Computed values

compound & space group & case & theory & nearest H–Pd separation [Å] & H offset from the closest perfect-lattice Pd position (a vacancy) [Å] \\
\hline
palladium silicide (Pd2Si) & P-62m, no. 189 & hydrogen trapped by the palladium vacancy, lowest-energy Pd site, H coordinated by 2 Pd & r2SCAN & 1.76 & 1.18 \\